Calculated properties

Calculations on HfNiRhIr [Pmmm] with DFT (r2SCAN) yield a density of states at the Fermi level with spin-orbit coupling of 0.75 per eV per atom and a cohesive energy including spin-orbit coupling of 6.26 eV per atom.